Calculated properties

Task: estimate the PBEsol result for ordered SrMg1.5Cd0.5InSn (C2).
Answer: mean distance from Mg to its 4 nearest neighbours 2.892 Å and mean distance from Cd to its 4 nearest neighbours 2.914 Å